Calculated properties

According to r2SCAN with HSE06 band edges, a W interstitial defect (W(i)) in InN (remark: an unsure finite-size correction; a lower state may be missing; this method missed its lab check on levels) has a zero phonon line (hole capture at charge +4) of 0.44 eV, a relaxation energy (hole capture at charge +4) of 0.58 eV, a mean phonon energy (hole capture at charge +4) of 34 meV, a lower bound on the Huang Rhys factor (hole capture at charge +4) of 16.9 and a classical barrier to nonradiative capture (hole capture at charge +4) of 0.01 eV.
At the r2SCAN+rVV10 with HSE06 band edges level, a H substitutional on Se (H(Se)) in 2H-WSe2 in P6_3/mmc, hexagonal (remark: this method missed its lab check on levels) shows a zero phonon line (hole capture at charge -1) of 1.03 eV, a relaxation energy (hole capture at charge -1) of 0.19 eV, a mean phonon energy (hole capture at charge -1) of 58 meV, a classical barrier to nonradiative capture (hole capture at charge -1) of 0.93 eV and an emission width at 300 K (hole capture at charge -1) of 0.28 eV.
At the DD-RSH-CAM level, a Ru interstitial defect (Ru(i)) in TiZrPb2O6 in R3m, rhombohedral (remark: a lower state may be missing; this method missed its lab check on levels) shows a zero phonon line (hole capture at charge +1) of 2.56 eV, a relaxation energy (hole capture at charge +1) of 0.63 eV, a mean phonon energy (hole capture at charge +1) of 53 meV, a lower bound on the Huang Rhys factor (hole capture at charge +1) of 11.8, a classical barrier to nonradiative capture (hole capture at charge +1) of 1.50 eV and an emission peak if radiative (hole capture at charge +1) of 1.94 eV.
At the HSE06 level, a Ti interstitial defect (Ti(i)) in ferroelectric NbLiO3 (remark: a lower state may be missing; the guest may have taken a host atom's site; this method missed its lab check on levels) shows a zero phonon line (hole capture at charge +3) of 3.63 eV, a relaxation energy (hole capture at charge +3) of 1.18 eV, a mean phonon energy (hole capture at charge +3) of 75 meV, a lower bound on the Huang Rhys factor (hole capture at charge +3) of 15.8, a classical barrier to nonradiative capture (hole capture at charge +3) of 1.26 eV and an emission peak if radiative (hole capture at charge +3) of 2.45 eV.